Simulation summary

Task: estimate the r²SCAN result for orthorhombic SnInCuSe4 (space group Imma).
Answer: atomic volume 24.2 Å3/atom

Task: estimate the MACE-MPA-0 (machine-learned potential) result for rhombohedral Cu3Rh2Mo3 (space group R32).
Answer: atomic volume 14.3 Å3/atom